First-principles data

compound; space group; method; net magnetic moment [μB/atom]
tetragonal Ti5CuZn2; I4/mmm; r2SCAN; 0.00